Calculated properties

| Crystal | Symmetry | System | Method | Remark | Result |
|---|---|---|---|---|---|
| InGaZnO$_{4}$ in a low-density amorphous state at 4.75 g/cm³ | - | Ga atom (neighbours O at 1.81, 1.83, 1.94 and 1.97 Å; nearest metal Zn at 2.87 Å), defect-free quenched configuration #7 | HSE06 ΔSCF on r2SCAN geometries | not checked against measurements; a learned potential made the glass | ΔBE(Ga 2p) relative to the Ga mean in the defect-free film 0.35 eV |
| reaction cyclo[CH(CH(CH3)2)CH2CH2CH(CH3)CH2CH2]* → cyclo[C(CH(CH3)2)CH2CH2CH(CH3)CH2CH2]* + H* on Ru(10-11) | - | - | RPBE//rev-vdW-DF2 | a lower path, on which other bonds change too, may exist | transition-state level on the energy profile, with the gas-phase reactant as zero 2.19 eV |
| amorphous In-Zn oxide (In:Zn = 1:3) | - | Zn atom (bonded to 4 O at 1.89 to 2.05 Å), defect-free, quenched sample 4 | LAK on r2SCAN geometries | such values missed their lab check; a learned potential made the glass | ⁶⁷Zn quadrupolar coupling constant C_Q 24.1 MHz |
| gas-phase reaction MoHF3 → MoF2 + HF | - | - | ωB97M-V//PBE0-D3(BJ) | not checked against measurements; spin-contaminated; the products need a change of spin | single-step enthalpy barrier at 298 K 270.6 kJ/mol; ΔG‡ (298 K, 1 bar), one step 264 kJ/mol; ΔG‡ (500 K, 1 bar), one step 261 kJ/mol; ΔG‡ (700 K, 1 bar), one step 259 kJ/mol |
| hydroxylated monoclinic ZrO$_{2}$ ($\bar{1}$11) facet with 4.5 μ-OH groups per nm² | - | surface Zr atom (bonded to 6 O; 1.4 Å below the adsorbate-free surface's top heavy atom) beside intact adsorbed acetic acid, surface concentration Γ = 0.75 nm⁻² | PBEsol ΔSCF on r2SCAN+rVV10 geometries | its lab check passed, but had no case like this; at best metastable, as a reacted form is lower; a bond of the surface opens; less sure for a transition metal in a compound | ΔBE(Zr 3d5/2) vs. the substrate peak 0.29 eV |
| niobium nitride (Nb$_{4}$N$_{3}$) | I4/mmm | vacancy-mediated tungsten diffusion, substituting for Nb, as a complex with a vacant Nb site | HSE06 on r2SCAN geometries | not checked against measurements; a hybrid on so coarse a k-mesh is unreliable in a metal; activation energies built on it missed their lab check | migration barrier within the (001) plane 3.98 eV; maximum saddle-point energy of the dopant-moving jumps, with the lowest dopant–vacancy pair as zero 3.98 eV |
| a regular O atom near the interface of amorphous Al2O3 on amorphous InGaZn4O7 | - | 3.8 Å into the amorphous InGaZn4O7 from interface 2, total charge +1, reaction: among the atoms of O-H, a step that breaks Zn-O, Zn-O and O-H and forms Zn-O and O-H | HSE | one path at one site in one model; not checked against measurements | reaction energy 0.42 eV |
| SiO$_{2}$ (amorphous, Si-CH$_{3}$ surface density 4.1/nm²) | - | reaction MoOCl4 → MoOCl3* + Cl* (opening one of the surface's Si-O bonds), surface cell area 1.45 nm² | r2SCAN+rVV10 | one patch of a glass that a learned potential made; the slab may have a lower form | Bader charge of the reacting Si atom at the transition state 3.28 e; Bader charge of the reacting O atom at the transition state -1.35 e; Bader charge of the reacting Mo atom at the transition state 2.53 e; Bader charge of the reacting Cl atom at the transition state -0.74 e |
| Si$_{3}$N$_{4}$ (amorphous) | - | reaction Si-N + NH3 → Si-NH2 + H-N of one molecule with one Si-N bond, one bond chosen for a low-lying TS, d(Si–N) = 1.8 Å, ∠Si–N–Si = 114° and 115° from this bond, 4 N on the attacked Si, 3 Si on the leaving N | r2SCAN+rVV10 | this method missed its lab check on reaction energies; a learned potential made the glass; other bonds change too; the attacked bond doesn't fully break | ΔE$_{r}$ with respect to the isolated gas molecule and the empty glass host (exothermic if < 0) 0.47 eV |
| TiN(001)/a-ZrO$_{2}$/TiN(001) stack with 5.2 extra O atoms per nm² | - | mean line of the regular N atoms inside the electrode in a stack | LAK ΔSCF on r2SCAN geometries | one small model of the interface | N 1s core-level binding energy referenced to E$_{F}$ and calibrated against one experimental peak 397.23 eV |
| clean W(110) | - | tricarbonyl(trimethylenemethane)ruthenium adsorbed on a full inhibitor layer of aniline (bound by aniline → C6H6N* + ½ H2; 2.0 per nm²), less one molecule per cell,, surface cell area 1.48 nm² | transition-state theory on rev-vdW-DF2//r2SCAN+rVV10 | not checked against measurements; the adsorbed molecule has taken so much charge that it has all but reacted; with estimated vibrations | Arrhenius desorption activation energy of the intact molecule at 250 °C 5.69 eV; lg(k$_{des}$/s⁻¹), molecular desorption, T = 150 °C -47.5; lg(k$_{des}$/s⁻¹), molecular desorption, T = 250 °C -34.5; lg(k$_{des}$/s⁻¹), molecular desorption, T = 350 °C -25.7 |
| non-crystalline Al$_{2}$O$_{3}$ layer over a non-crystalline SiO$_{2}$ underlayer | - | interstitial H (charge +1; 0.4 Å into the amorphous Al2O3 from the interface; nearest its centre are H at 0.0 Å, O at 1.0 Å and O at 1.6 Å) in a stack | PBEsol on HSE06 geometries | atoms' shifts narrowly missed their lab check; one small model of the interface | defect-induced O 1s BE shift without final-state effects (one atom 3.2 Å from the defect center, higher signed value of the 2 site types there) 0.75 eV; defect-induced initial-state ΔE$_{B}$(O 1s) for one atom at a distance of 3.5 Å from the defect center 0.53 eV; average initial-state O 1s BE shift due to the defect for 2 atoms 3.6 Å from its center 0.75 eV |